Relaxed structures from a DFT study of Si2H6 adsorbed on Si-terminated NbSi2(10-12) precovered with 7.8 CH3O per nm²

They can include metastable forms and reference structures, such as a clean host or a free molecule. Learned potentials proposed many of the starting structures, and made any amorphous part.

A slab (C12H42Nb27O12Si62), relaxed in rev-vdW-DF2 with the first 45 atoms held:
155
Lattice="14.3393 0 0 -4.658 10.7008 0 0 0 27.5" pbc="T T F"
Si 10.837 1.617 6
Si 6.56 2.243 6.037
Si -0.275 5.184 6
Si 9.787 5.81 6.037
Si 2.952 8.751 6
Si -1.325 9.377 6.037
Si 13.782 0.504 6.487
Si 2.67 4.071 6.487
Si 5.897 7.638 6.487
Nb 8.364 0.541 6.881
Si 4.105 1.081 6.863
Nb 11.592 4.108 6.881
Si 7.332 4.648 6.863
Nb 0.479 7.674 6.881
Si 10.559 8.215 6.863
Nb 0.284 2.986 7.313
Nb 3.511 6.553 7.313
Nb 6.738 10.12 7.313
Nb 1.702 0.082 7.744
Nb 4.929 3.648 7.744
Nb 8.156 7.215 7.744
Si 9.119 3.031 7.763
Si -1.993 6.598 7.763
Si 1.234 10.165 7.763
Si 12.238 1.901 8.138
Si 1.126 5.468 8.138
Si 4.353 9.035 8.138
Si 6.803 2.023 8.588
Si 2.526 2.649 8.626
Si 10.03 5.59 8.588
Si 5.753 6.216 8.626
Si -1.082 9.157 8.588
Si 8.981 9.783 8.626
Si 9.748 0.911 9.076
Si -1.364 4.478 9.076
Si 1.863 8.045 9.076
Nb 4.331 0.947 9.47
Si 0.071 1.487 9.451
Nb 7.558 4.514 9.47
Si 3.298 5.054 9.451
Nb 10.785 8.081 9.47
Si 6.525 8.621 9.451
Nb 10.589 3.393 9.901
Nb -0.523 6.96 9.901
Nb 2.704 10.526 9.901
Nb 12.019 0.501 10.309
Si 5.098 3.434 10.323
Nb 0.907 4.068 10.309
Si 8.325 7.001 10.323
Nb 4.134 7.635 10.309
Si -2.788 10.568 10.322
Si 8.224 2.286 10.696
Si 11.451 5.853 10.696
Si 0.34 9.42 10.696
Si 2.726 2.448 11.236
Si 12.815 3.059 11.247
Si 5.954 6.015 11.239
Si 1.703 6.626 11.247
Si 9.181 9.582 11.239
Si 4.93 10.192 11.246
Si 5.728 1.354 11.723
Si 8.955 4.921 11.724
Si -2.157 8.488 11.724
Nb 0.302 1.407 11.99
Nb 3.529 4.974 11.99
Nb 6.757 8.541 11.99
Si 10.418 1.875 12.095
Si -0.696 5.443 12.095
Si 2.533 9.008 12.095
Nb 3.367 0.223 12.411
Nb 6.594 3.79 12.413
Nb 9.821 7.358 12.414
Si 12.08 0.338 12.949
Nb 7.963 0.826 12.873
Si 0.967 3.908 12.947
Nb 11.19 4.394 12.874
Si 4.196 7.472 12.948
Nb 0.078 7.96 12.874
Si 4.232 2.815 13.134
Si 7.46 6.381 13.139
Si -3.653 9.948 13.139
Si 8.87 3.143 13.443
Si -2.242 6.712 13.445
Si 0.986 10.277 13.443
Si 13.419 1.945 14.125
Si 2.31 5.512 14.126
Si 5.536 9.08 14.124
O 3.653 1.628 14.275
O 6.892 5.197 14.287
O 10.117 8.765 14.288
O 12.473 3.362 14.533
O 1.363 6.927 14.534
O 4.588 10.495 14.53
O 6.551 0.352 14.691
O 9.776 3.92 14.688
O -1.332 7.49 14.688
H 1.848 2.256 15.122
H 10.43 1.391 15.175
H -0.674 4.956 15.17
H 5.1 5.789 15.181
H 2.561 8.517 15.171
H 8.327 9.361 15.184
C 2.814 1.821 15.417
C 6.086 5.385 15.454
C 9.312 8.956 15.456
C 9.692 0.681 15.578
C -1.413 4.25 15.577
C 1.815 7.817 15.578
O -0.464 1.452 15.673
H 5.94 2.036 15.749
O 2.767 5.015 15.674
O 5.993 8.586 15.671
H 9.185 5.569 15.81
H -1.923 9.159 15.781
H 2.627 0.833 15.866
C 6.099 0.955 15.899
H 5.942 4.401 15.925
C 9.34 4.483 15.922
H 9.168 7.972 15.93
C -1.765 8.075 15.913
H 0.947 8.38 15.945
H 8.819 1.233 15.951
H 12.057 4.806 15.952
H 3.323 2.484 16.132
H 6.598 6.07 16.147
H 9.827 9.642 16.147
H 5.153 0.491 16.223
H 8.396 4.013 16.24
H -2.707 7.61 16.244
H 10.152 0.114 16.398
H -0.951 3.682 16.396
H 2.269 7.251 16.402
H 12.556 0.221 16.718
H 6.86 0.799 16.682
H 1.47 3.785 16.747
H 10.109 4.296 16.689
H 1.023 5.511 16.746
H 4.679 7.352 16.72
H -0.994 7.906 16.681
C 12.98 1.239 16.757
H 12.14 1.955 16.757
C 1.876 4.811 16.762
C 5.101 8.371 16.758
H 4.259 9.084 16.76
H 13.542 1.353 17.699
H 2.434 4.96 17.703
H 5.664 8.487 17.698
H 4.877 3.272 17.843
H -1.212 10.554 18.248
H 1.694 1.523 18.453
Si 2.956 1.006 19.063
Si 4.584 2.691 19.186
H 5.851 2.133 19.749
H 4.112 3.789 20.083
H 2.651 0.51 20.44

A slab (C12H42Nb27O12Si62), relaxed in rev-vdW-DF2 with the first 45 atoms held:
155
Lattice="14.3393 0 0 -4.658 10.7008 0 0 0 27.5" pbc="T T F"
Si 10.837 1.617 6
Si 6.56 2.243 6.037
Si -0.275 5.184 6
Si 9.787 5.81 6.037
Si 2.952 8.751 6
Si -1.325 9.377 6.037
Si 13.782 0.504 6.487
Si 2.67 4.071 6.487
Si 5.897 7.638 6.487
Nb 8.364 0.541 6.881
Si 4.105 1.081 6.863
Nb 11.592 4.108 6.881
Si 7.332 4.648 6.863
Nb 0.479 7.674 6.881
Si 10.559 8.215 6.863
Nb 0.284 2.986 7.313
Nb 3.511 6.553 7.313
Nb 6.738 10.12 7.313
Nb 1.702 0.082 7.744
Nb 4.929 3.648 7.744
Nb 8.156 7.215 7.744
Si 9.119 3.031 7.763
Si -1.993 6.598 7.763
Si 1.234 10.165 7.763
Si 12.238 1.901 8.138
Si 1.126 5.468 8.138
Si 4.353 9.035 8.138
Si 6.803 2.023 8.588
Si 2.526 2.649 8.626
Si 10.03 5.59 8.588
Si 5.753 6.216 8.626
Si -1.082 9.157 8.588
Si 8.981 9.783 8.626
Si 9.748 0.911 9.076
Si -1.364 4.478 9.076
Si 1.863 8.045 9.076
Nb 4.331 0.947 9.47
Si 0.071 1.487 9.451
Nb 7.558 4.514 9.47
Si 3.298 5.054 9.451
Nb 10.785 8.081 9.47
Si 6.525 8.621 9.451
Nb 10.589 3.393 9.901
Nb -0.523 6.96 9.901
Nb 2.704 10.526 9.901
Nb 12.019 0.501 10.309
Si 5.098 3.434 10.323
Nb 0.907 4.068 10.309
Si 8.324 7.001 10.322
Nb 4.134 7.635 10.309
Si -2.787 10.568 10.323
Si 8.224 2.287 10.696
Si 11.452 5.853 10.696
Si 0.339 9.42 10.696
Si 2.727 2.449 11.239
Si 12.815 3.059 11.247
Si 5.954 6.016 11.239
Si 1.703 6.625 11.246
Si 9.18 9.582 11.236
Si 4.93 10.193 11.247
Si 5.728 1.355 11.724
Si 8.955 4.921 11.724
Si -2.157 8.488 11.723
Nb 0.302 1.407 11.99
Nb 3.529 4.974 11.99
Nb 6.756 8.541 11.99
Si 10.416 1.877 12.095
Si -0.694 5.442 12.095
Si 2.533 9.009 12.095
Nb 3.367 0.223 12.413
Nb 6.594 3.791 12.414
Nb 9.822 7.357 12.411
Si 12.079 0.342 12.947
Nb 7.963 0.827 12.874
Si 0.969 3.905 12.948
Nb 11.19 4.394 12.874
Si 4.195 7.472 12.949
Nb 0.078 7.96 12.873
Si 4.233 2.815 13.139
Si 7.459 6.382 13.139
Si -3.653 9.949 13.135
Si 8.869 3.145 13.445
Si -2.242 6.71 13.443
Si 0.985 10.277 13.443
Si 13.422 1.945 14.126
Si 2.309 5.513 14.124
Si 5.534 9.08 14.125
O 3.665 1.631 14.287
O 6.889 5.199 14.288
O 10.107 8.762 14.276
O 12.475 3.36 14.535
O 1.361 6.928 14.531
O 4.589 10.496 14.533
O 6.549 0.353 14.688
O 9.78 3.923 14.688
O -1.333 7.486 14.69
H 8.303 9.397 15.12
H 10.436 1.393 15.167
H 1.874 2.229 15.181
H -0.669 4.952 15.171
H 5.101 5.8 15.184
H 2.543 8.527 15.173
C 9.266 8.956 15.416
C 2.858 1.821 15.453
C 6.084 5.391 15.456
C 9.701 0.684 15.577
C -1.412 4.25 15.578
C 1.808 7.815 15.578
O -0.459 1.449 15.673
O 2.766 5.019 15.671
O 5.992 8.586 15.673
H -1.942 9.171 15.749
H 5.959 2.002 15.811
H 9.191 5.591 15.784
H 2.71 0.836 15.923
C 6.113 0.915 15.922
H 5.936 4.407 15.928
C 9.346 4.506 15.913
H 12.058 4.812 15.946
H 9.073 7.968 15.862
C -1.785 8.09 15.899
H 8.831 1.236 15.957
H 0.935 8.365 15.955
H 3.372 2.502 16.148
H 6.601 6.074 16.148
H 9.777 9.616 16.134
H 5.167 0.447 16.239
H 8.402 4.043 16.242
H -2.731 7.627 16.223
H 10.168 0.116 16.393
H -0.957 3.685 16.402
H 2.273 7.248 16.396
H 6.88 0.726 16.69
H 12.134 1.943 16.744
H 1.46 3.787 16.731
H 10.116 4.333 16.682
H 4.684 7.358 16.735
H -1.024 7.932 16.682
H 4.251 9.088 16.75
H 12.592 0.22 16.757
C 12.991 1.248 16.764
C 1.875 4.809 16.759
H 1.028 5.517 16.754
C 5.098 8.38 16.76
H 13.549 1.407 17.703
H 2.437 4.938 17.699
H 5.659 8.514 17.701
H -3.032 10.429 17.84
H 9.881 6.985 18.224
H 8.157 8.675 18.486
Si 9.424 8.134 19.063
Si -3.265 9.798 19.172
H -1.978 9.207 19.65
H 0.977 0.163 20.133
H 9.142 7.625 20.44

A slab (C12H42Nb27O12Si62), relaxed in rev-vdW-DF2 with the first 45 atoms held:
155
Lattice="14.3393 0 0 -4.658 10.7008 0 0 0 27.5" pbc="T T F"
Si 10.837 1.617 6
Si 6.56 2.243 6.037
Si -0.275 5.184 6
Si 9.787 5.81 6.037
Si 2.952 8.751 6
Si -1.325 9.377 6.037
Si 13.782 0.504 6.487
Si 2.67 4.071 6.487
Si 5.897 7.638 6.487
Nb 8.364 0.541 6.881
Si 4.105 1.081 6.863
Nb 11.592 4.108 6.881
Si 7.332 4.648 6.863
Nb 0.479 7.674 6.881
Si 10.559 8.215 6.863
Nb 0.284 2.986 7.313
Nb 3.511 6.553 7.313
Nb 6.738 10.12 7.313
Nb 1.702 0.082 7.744
Nb 4.929 3.648 7.744
Nb 8.156 7.215 7.744
Si 9.119 3.031 7.763
Si -1.993 6.598 7.763
Si 1.234 10.165 7.763
Si 12.238 1.901 8.138
Si 1.126 5.468 8.138
Si 4.353 9.035 8.138
Si 6.803 2.023 8.588
Si 2.526 2.649 8.626
Si 10.03 5.59 8.588
Si 5.753 6.216 8.626
Si -1.082 9.157 8.588
Si 8.981 9.783 8.626
Si 9.748 0.911 9.076
Si -1.364 4.478 9.076
Si 1.863 8.045 9.076
Nb 4.331 0.947 9.47
Si 0.071 1.487 9.451
Nb 7.558 4.514 9.47
Si 3.298 5.054 9.451
Nb 10.785 8.081 9.47
Si 6.525 8.621 9.451
Nb 10.589 3.393 9.901
Nb -0.523 6.96 9.901
Nb 2.704 10.526 9.901
Si 5.095 3.421 10.332
Nb 0.889 4.046 10.294
Si 8.301 6.999 10.336
Nb 4.117 7.617 10.299
Si -2.783 10.568 10.316
Nb 12.015 0.508 10.387
Si 8.223 2.299 10.717
Si 11.423 5.865 10.718
Si 0.326 9.409 10.711
Si 9.264 9.51 11.061
Si 2.735 2.434 11.18
Si 5.958 5.975 11.192
Si 12.819 3.042 11.283
Si 1.729 6.654 11.252
Si 4.962 10.225 11.263
Si -2.181 8.471 11.648
Si 5.671 1.376 11.763
Si 8.913 4.926 11.759
Nb 0.282 1.351 12.021
Si 10.393 1.9 12.041
Nb 3.51 4.918 11.967
Si -0.662 5.385 12.048
Nb 6.704 8.478 12.007
Si 2.525 9.033 12.095
Nb 3.239 0.237 12.543
Nb 6.548 3.799 12.454
Nb 9.806 7.363 12.485
Nb 7.951 0.823 12.877
Si 1.209 4.145 12.91
Nb 11.216 4.371 12.906
Si 4.314 7.663 12.921
Nb 0.051 7.972 12.882
Si 8.106 10.49 13.009
Si -3.776 9.775 13.216
Si 7.392 6.415 13.334
Si -2.225 6.71 13.342
Si 4.11 2.766 13.382
Si 8.839 3.145 13.471
Si 0.942 10.317 13.472
H 2.854 1.567 13.777
Si 2.871 6.142 14.087
Si -0.219 2.725 14.164
O 6.436 5.285 14.229
Si 5.948 9.341 14.257
O 8.787 6.571 14.4
O 4.753 10.597 14.525
O 1.412 6.998 14.553
H -1.018 8.09 14.56
O 6.605 0.353 14.674
O 12.729 3.659 14.676
O 9.861 3.921 14.653
O 7.401 10.501 14.682
Si -1.31 9.675 14.819
O 4.419 2.82 15.054
H 10.548 1.507 15.198
H -0.418 5.263 15.331
H 8.688 8.374 15.439
C 9.741 0.851 15.55
O 0.53 2.339 15.617
C 6.462 5.068 15.648
O 3.447 5.744 15.607
C 8.934 7.319 15.607
H 1.679 8.791 15.572
C -1.306 4.691 15.654
H -2.163 5.372 15.72
O 5.993 8.579 15.749
H 13.774 0.094 15.794
H 8.859 1.461 15.75
C 1.46 7.74 15.793
H -0.162 9.892 15.777
C 12.686 0.133 15.93
H 5.716 4.298 15.87
H 9.992 7.247 15.902
H 4.076 1.011 16.032
H 2.705 2.129 16.023
H 2.195 4.114 15.968
H 7.463 4.738 15.96
C 6.639 0.605 16.078
C 3.799 2.068 16.085
C 9.926 3.947 16.074
H 12.379 1.141 16.238
H 6.683 1.694 16.241
H 6.202 6.007 16.156
H 0.478 7.666 16.281
H 10.802 3.378 16.424
H 10.012 4.99 16.413
H 8.29 6.915 16.403
H 2.243 7.348 16.448
H 4.034 8.991 16.36
H 7.518 0.115 16.518
H 10.049 0.342 16.479
H 9.016 3.505 16.507
C 2.701 4.932 16.502
H 5.744 0.199 16.563
H -1.125 4.248 16.642
C 4.943 8.469 16.699
H 7.71 10.095 16.678
H 4.687 7.41 16.849
Si -2.508 9.207 16.832
C 0.328 2.328 17.013
H 1.935 5.516 17.045
H -3.989 9.368 16.968
H 4.139 2.462 17.058
H 3.395 4.507 17.241
H -0.737 2.323 17.295
H -2.19 7.816 17.319
H 0.795 1.422 17.434
H 0.801 3.208 17.482
H 5.27 8.905 17.66
H -1.919 10.14 17.855

A slab (C12H42Nb27O12Si62), relaxed in rev-vdW-DF2 with the first 45 atoms held:
155
Lattice="14.3393 0 0 -4.658 10.7008 0 0 0 27.5" pbc="T T F"
Si 10.837 1.617 6
Si 6.56 2.243 6.037
Si -0.275 5.184 6
Si 9.787 5.81 6.037
Si 2.952 8.751 6
Si -1.325 9.377 6.037
Si 13.782 0.504 6.487
Si 2.67 4.071 6.487
Si 5.897 7.638 6.487
Nb 8.364 0.541 6.881
Si 4.105 1.081 6.863
Nb 11.592 4.108 6.881
Si 7.332 4.648 6.863
Nb 0.479 7.674 6.881
Si 10.559 8.215 6.863
Nb 0.284 2.986 7.313
Nb 3.511 6.553 7.313
Nb 6.738 10.12 7.313
Nb 1.702 0.082 7.744
Nb 4.929 3.648 7.744
Nb 8.156 7.215 7.744
Si 9.119 3.031 7.763
Si -1.993 6.598 7.763
Si 1.234 10.165 7.763
Si 12.238 1.901 8.138
Si 1.126 5.468 8.138
Si 4.353 9.035 8.138
Si 6.803 2.023 8.588
Si 2.526 2.649 8.626
Si 10.03 5.59 8.588
Si 5.753 6.216 8.626
Si -1.082 9.157 8.588
Si 8.981 9.783 8.626
Si 9.748 0.911 9.076
Si -1.364 4.478 9.076
Si 1.863 8.045 9.076
Nb 4.331 0.947 9.47
Si 0.071 1.487 9.451
Nb 7.558 4.514 9.47
Si 3.298 5.054 9.451
Nb 10.785 8.081 9.47
Si 6.525 8.621 9.451
Nb 10.589 3.393 9.901
Nb -0.523 6.96 9.901
Nb 2.704 10.526 9.901
Nb 12.019 0.501 10.309
Si 5.098 3.434 10.322
Nb 0.907 4.068 10.309
Si 8.325 7.001 10.323
Nb 4.134 7.635 10.309
Si -2.788 10.568 10.322
Si 8.224 2.286 10.696
Si 11.451 5.853 10.696
Si 0.34 9.42 10.696
Si 2.726 2.448 11.237
Si 12.815 3.059 11.247
Si 5.954 6.016 11.239
Si 1.703 6.625 11.247
Si 9.181 9.583 11.239
Si 4.931 10.192 11.246
Si 5.729 1.354 11.723
Si 8.954 4.922 11.724
Si -2.157 8.488 11.724
Nb 0.302 1.407 11.99
Nb 3.529 4.974 11.989
Nb 6.757 8.541 11.989
Si 10.418 1.875 12.095
Si -0.695 5.443 12.095
Si 2.533 9.008 12.095
Nb 3.368 0.223 12.41
Nb 6.593 3.79 12.413
Nb 9.821 7.358 12.414
Si 12.081 0.338 12.948
Nb 7.964 0.826 12.873
Si 0.967 3.907 12.948
Nb 11.19 4.394 12.874
Si 4.197 7.473 12.947
Nb 0.079 7.96 12.874
Si 4.232 2.815 13.134
Si 7.46 6.382 13.139
Si -3.652 9.948 13.139
Si 8.869 3.143 13.442
Si -2.242 6.712 13.445
Si 0.986 10.277 13.444
Si 13.418 1.947 14.125
Si 2.31 5.511 14.126
Si 5.537 9.081 14.124
O 3.656 1.627 14.275
O 6.89 5.199 14.287
O 10.118 8.765 14.288
O 12.47 3.362 14.532
O 1.365 6.927 14.534
O 4.59 10.496 14.53
O 6.553 0.351 14.691
O 9.773 3.921 14.688
O -1.331 7.489 14.688
H 1.847 2.224 15.132
H 10.433 1.394 15.168
H -0.676 4.953 15.176
H 5.101 5.808 15.178
H 2.561 8.519 15.171
H 8.329 9.362 15.184
C 2.825 1.813 15.422
C 6.081 5.391 15.452
C 9.314 8.957 15.456
C 9.697 0.684 15.575
C -1.422 4.251 15.578
C 1.82 7.814 15.579
O -0.465 1.455 15.674
H 5.942 2.036 15.747
O 2.765 5.012 15.673
O 5.996 8.588 15.67
H 9.187 5.564 15.82
H -1.92 9.157 15.784
H 2.665 0.826 15.884
C 6.105 0.957 15.9
H 5.923 4.406 15.918
C 9.335 4.476 15.924
H 12.046 4.811 15.944
H 9.168 7.973 15.93
C -1.764 8.073 15.914
H 8.825 1.236 15.952
H 0.952 8.373 15.953
H 3.326 2.495 16.126
H 9.829 9.643 16.147
H 5.162 0.49 16.23
H 8.386 4.011 16.234
H 6.599 6.067 16.15
H -2.706 7.608 16.244
H 10.162 0.118 16.394
H -0.971 3.683 16.404
H 2.28 7.246 16.398
H 12.564 0.22 16.724
H 6.87 0.805 16.679
H 1.435 3.783 16.706
H 10.098 4.279 16.694
H 4.703 7.359 16.749
H -0.992 7.901 16.681
C 12.978 1.241 16.758
H 12.132 1.949 16.751
C 1.866 4.797 16.753
H 1.031 5.518 16.758
C 5.109 8.385 16.763
H 4.257 9.086 16.751
H 13.537 1.367 17.7
H 2.425 4.903 17.698
H 5.672 8.53 17.7
H 4.914 3.232 17.85
H -1.281 10.582 18.299
H 1.655 1.588 18.422
Si 2.889 1.062 19.076
Si 4.549 2.716 19.202
H 5.777 2.155 19.843
H 4.065 3.861 20.03
H 2.541 0.604 20.455

A slab (C12H42Nb27O12Si62), relaxed in rev-vdW-DF2 with the first 45 atoms held:
155
Lattice="14.3393 0 0 -4.658 10.7008 0 0 0 27.5" pbc="T T F"
Si 10.837 1.617 6
Si 6.56 2.243 6.037
Si -0.275 5.184 6
Si 9.787 5.81 6.037
Si 2.952 8.751 6
Si -1.325 9.377 6.037
Si 13.782 0.504 6.487
Si 2.67 4.071 6.487
Si 5.897 7.638 6.487
Nb 8.364 0.541 6.881
Si 4.105 1.081 6.863
Nb 11.592 4.108 6.881
Si 7.332 4.648 6.863
Nb 0.479 7.674 6.881
Si 10.559 8.215 6.863
Nb 0.284 2.986 7.313
Nb 3.511 6.553 7.313
Nb 6.738 10.12 7.313
Nb 1.702 0.082 7.744
Nb 4.929 3.648 7.744
Nb 8.156 7.215 7.744
Si 9.119 3.031 7.763
Si -1.993 6.598 7.763
Si 1.234 10.165 7.763
Si 12.238 1.901 8.138
Si 1.126 5.468 8.138
Si 4.353 9.035 8.138
Si 6.803 2.023 8.588
Si 2.526 2.649 8.626
Si 10.03 5.59 8.588
Si 5.753 6.216 8.626
Si -1.082 9.157 8.588
Si 8.981 9.783 8.626
Si 9.748 0.911 9.076
Si -1.364 4.478 9.076
Si 1.863 8.045 9.076
Nb 4.331 0.947 9.47
Si 0.071 1.487 9.451
Nb 7.558 4.514 9.47
Si 3.298 5.054 9.451
Nb 10.785 8.081 9.47
Si 6.525 8.621 9.451
Nb 10.589 3.393 9.901
Nb -0.523 6.96 9.901
Nb 2.704 10.526 9.901
Nb 12.014 0.491 10.303
Si 5.093 3.43 10.328
Nb 0.899 4.044 10.313
Si 8.306 7.008 10.34
Nb 4.119 7.628 10.299
Si -2.795 10.56 10.315
Si 8.186 2.297 10.692
Si 11.414 5.869 10.719
Si 0.335 9.414 10.712
Si 2.767 2.421 11.164
Si 12.835 3.098 11.217
Si 5.959 6.02 11.236
Si 1.702 6.614 11.247
Si 9.185 9.556 11.171
Si 4.945 10.182 11.271
Si -2.161 8.469 11.639
Si 5.69 1.381 11.747
Si 8.912 4.944 11.784
Nb 0.323 1.39 11.966
Nb 3.477 4.884 12.011
Nb 6.777 8.532 12.028
Si 10.357 1.872 12.079
Si -0.693 5.418 12.055
Si 2.517 9.054 12.081
Nb 6.566 3.802 12.417
Nb 3.306 0.226 12.489
Nb 9.836 7.376 12.47
Nb 7.955 0.823 12.874
Si 12.336 0.858 12.879
Si 1.026 4.009 12.924
Nb 11.212 4.371 12.908
Si 4.026 7.294 12.861
Nb 0.056 7.98 12.888
Si -3.663 9.824 13.119
Si 4.185 2.752 13.389
Si 7.422 6.427 13.352
Si -2.232 6.722 13.389
Si 8.832 3.143 13.488
Si 0.95 10.322 13.476
H 2.946 1.539 13.756
O 7.376 10.114 13.833
Si 5.199 8.813 14.08
Si -0.431 2.475 14.162
Si 2.371 5.58 14.162
O 6.683 5.188 14.29
O 8.7 6.971 14.427
O 4.519 10.347 14.526
O 6.577 0.427 14.641
O 1.342 6.945 14.552
H -0.906 8.166 14.616
O 12.646 3.587 14.654
O 9.788 3.981 14.697
Si -1.299 9.725 14.804
H 9.163 9.881 14.9
H 10.578 1.113 14.983
O 4.585 2.684 15.033
C 8.076 9.94 15.078
H -0.513 5.224 15.227
H 2.26 8.693 15.218
C 9.842 0.472 15.493
H 7.725 9.014 15.538
O 0.221 2.025 15.634
C -1.319 4.59 15.631
H 5.037 5.152 15.562
C 6.133 5.162 15.617
C 1.749 7.812 15.636
O 5.7 8.247 15.585
H 12.517 0.09 15.737
O 2.785 5.114 15.712
H 2.646 2.443 15.801
H -2.197 5.214 15.832
H 10.203 6.545 15.77
C 9.109 6.67 15.754
H -0.208 10.074 15.796
C 6.635 0.699 16.035
H 9.092 1.1 15.979
C 3.704 2.345 16.09
C 9.974 3.606 16.066
H 6.468 4.234 16.107
H 8.624 5.755 16.109
H 6.932 1.751 16.166
H 10.756 2.84 16.161
H 6.478 6.041 16.172
H 0.853 8.133 16.184
H 5.697 10.562 16.25
H 2.436 7.287 16.307
H 3.858 1.303 16.416
H 8.839 7.506 16.42
H 7.366 0.029 16.516
H 5.657 0.54 16.501
H 9.025 3.229 16.478
H -0.987 4.115 16.564
H 10.28 4.489 16.64
Si -2.612 9.173 16.721
H 10.235 9.271 16.728
H 1.457 3.93 16.778
C 1.92 4.926 16.826
C 4.986 8.225 16.811
H 4.154 8.949 16.828
C -0.364 1.779 16.902
H 12.885 1.955 16.909
H 3.907 3.01 16.945
H 1.119 5.682 16.873
H 4.573 7.217 16.988
H -0.173 0.735 17.197
H -2.28 7.781 17.196
H 5.679 8.47 17.634
H 0.099 2.437 17.659
H 2.524 4.997 17.745
H -2.153 10.098 17.816

A slab (C12H42Nb27O12Si62), relaxed in rev-vdW-DF2 with the first 45 atoms held:
155
Lattice="14.3393 0 0 -4.658 10.7008 0 0 0 25" pbc="T T F"
Si 10.837 1.617 6
Si 6.56 2.243 6.037
Si -0.275 5.184 6
Si 9.787 5.81 6.037
Si 2.952 8.751 6
Si -1.325 9.377 6.037
Si 13.782 0.504 6.487
Si 2.67 4.071 6.487
Si 5.897 7.638 6.487
Nb 8.364 0.541 6.881
Si 4.105 1.081 6.863
Nb 11.592 4.108 6.881
Si 7.332 4.648 6.863
Nb 0.479 7.674 6.881
Si 10.559 8.215 6.863
Nb 0.284 2.986 7.313
Nb 3.511 6.553 7.313
Nb 6.738 10.12 7.313
Nb 1.702 0.082 7.744
Nb 4.929 3.648 7.744
Nb 8.156 7.215 7.744
Si 9.119 3.031 7.763
Si -1.993 6.598 7.763
Si 1.234 10.165 7.763
Si 12.238 1.901 8.138
Si 1.126 5.468 8.138
Si 4.353 9.035 8.138
Si 6.803 2.023 8.588
Si 2.526 2.649 8.626
Si 10.03 5.59 8.588
Si 5.753 6.216 8.626
Si -1.082 9.157 8.588
Si 8.981 9.783 8.626
Si 9.748 0.911 9.076
Si -1.364 4.478 9.076
Si 1.863 8.045 9.076
Nb 4.331 0.947 9.47
Si 0.071 1.487 9.451
Nb 7.558 4.514 9.47
Si 3.298 5.054 9.451
Nb 10.785 8.081 9.47
Si 6.525 8.621 9.451
Nb 10.589 3.393 9.901
Nb -0.523 6.96 9.901
Nb 2.704 10.526 9.901
Nb 12.018 0.508 10.308
Si 5.099 3.427 10.315
Nb 0.907 4.063 10.296
Si 8.337 6.994 10.324
Nb 4.132 7.638 10.295
Si -2.786 10.574 10.315
Si 8.223 2.294 10.711
Si 11.45 5.85 10.703
Si 0.341 9.421 10.689
Si 2.728 2.448 11.237
Si 5.939 6.008 11.206
Si 1.712 6.617 11.239
Si 9.176 9.582 11.228
Si 4.933 10.194 11.235
Si 12.812 3.064 11.262
Si 5.738 1.349 11.723
Si -2.151 8.507 11.714
Si 8.946 4.924 11.798
Nb 0.301 1.407 11.976
Nb 3.535 4.961 11.977
Nb 6.757 8.544 11.978
Si 10.4 1.896 12.131
Si -0.652 5.467 12.121
Si 2.534 9.005 12.082
Nb 3.367 0.225 12.401
Nb 6.596 3.787 12.384
Nb 9.814 7.368 12.423
Si 12.067 0.346 12.933
Nb 7.981 0.827 12.859
Si 0.979 3.88 12.918
Nb 11.211 4.456 12.947
Si 4.185 7.464 12.919
Nb 0.099 7.96 12.855
Si 4.242 2.802 13.134
Si 7.397 6.376 13.107
Si -3.668 9.955 13.128
Si 1 10.274 13.43
Si -2.203 6.781 13.456
Si 8.835 3.132 13.678
Si 13.448 1.909 14.122
Si 2.321 5.46 14.111
Si 5.534 9.048 14.111
O 6.756 5.238 14.246
O 3.685 1.626 14.294
O 10.067 8.802 14.29
H 10.231 4.199 14.464
O 1.417 6.891 14.525
O 4.618 10.468 14.545
O 12.579 3.353 14.589
O 6.438 0.366 14.732
O -1.274 7.596 14.685
H 5.112 6.268 15.021
H 10.359 1.458 15.142
H -0.691 5.089 15.077
H 1.928 2.258 15.236
H 8.958 6.128 15.234
H 2.348 8.642 15.161
H -1.731 9.56 15.204
H 8.373 9.665 15.157
C 5.87 5.538 15.333
O 8.664 3.358 15.377
Si 10.348 5.607 15.418
C 9.251 9.07 15.443
C 2.912 1.835 15.483
H 6.668 2.775 15.455
C 9.841 0.599 15.589
O -0.377 1.372 15.63
C -1.088 4.188 15.563
H 5.353 4.617 15.625
O 2.798 4.935 15.636
C 1.935 7.718 15.587
O 6.029 8.529 15.634
C -1.581 8.579 15.682
H 11.091 6.802 15.906
H 8.913 8.111 15.854
H 2.764 0.859 15.969
H -0.261 3.637 16.026
C 6.047 0.273 16.101
C 7.502 3.057 16.12
H 2.737 7.199 16.126
H 10.565 0.031 16.183
H 9.027 0.946 16.234
H 3.456 2.514 16.156
H 6.46 5.946 16.169
H 9.851 9.62 16.184
H 0.622 10.197 16.222
H 1.121 7.944 16.29
H -2.477 8.297 16.25
H 5.627 1.229 16.446
H -1.8 4.474 16.35
H -0.727 8.632 16.371
H 6.92 0.013 16.722
H 12.285 1.986 16.746
H 7.215 3.931 16.718
H 4.321 9.068 16.741
C 13.174 1.343 16.815
H 7.707 2.23 16.819
C 2.038 4.892 16.834
H 1.111 5.485 16.774
C 5.234 8.454 16.807
H 12.838 0.311 17.019
H 4.933 7.408 16.995
H 1.766 3.848 17.067
H 10.491 2.955 17.437
Si 10.27 4.434 17.47
H -0.549 1.683 17.664
H 2.652 5.282 17.664
H 5.831 8.802 17.667
H 8.951 4.677 18.14
H 11.31 4.986 18.41
